Calculated properties

HSE06-D3(BJ)//r²SCAN+rVV10 predicts that the reaction Ga(OH)* + F* + H2O(g) → Ga(OH)2* + HF(g) at a top Ga atom (originally bonded to 3 F and 2 O) on fluorinated β-Ga2O3(010), with 11.6 F per nm² (1.37 nm² cell) (remark: not checked against measurements; the surface is metastable, as it has a lower form) has a reaction energy of the ligand's uptake of -0.09 eV. r²SCAN ΔSCF gives an O atom (neighbours Ga at 1.84 Å (which has 4 O), In at 2.05 Å (4 O), In at 2.20 Å (6 O)) in melt-quenched amorphous InGaZnO4 (quench rate 270 K/ps) (defect-free, quenched sample 2) (remark: not checked against measurements; a learned potential made the glass) a core-level O 1s binding-energy shift (relative to its element's mean in the defect-free film) of 0.26 eV. r²SCAN+rVV10//rev-vdW-DF2 predicts that *SiH2N(C(CH3)(NCH3))(CH3) → *Me-amd + *SiH2 over Ru(0001) (Me-amd: N,N'-dimethylacetamidinate) (remark: the same calculation in rev-vdW-DF2 missed its lab check) has an activation barrier from the adsorbed reactant of 0.38 eV. rev-vdW-DF2//r²SCAN+rVV10 gives the reaction SiH2Cl2(g) → SiH2Cl* + Cl* (dissociative adsorption) at two bonded surface atoms (bare Si and bare Si) on otherwise H-passivated Si(110) surface (1.25 nm² cell) (remark: r2SCAN+rVV10 missed its lab check on barriers) an activation barrier (from the adsorbed state) of 0.09 eV, a transition-state energy (relative to the separated reactants) of -0.30 eV, a reverse barrier of 1.80 eV and an overall barrier (largest rise from any state to a later one) of 0.09 eV.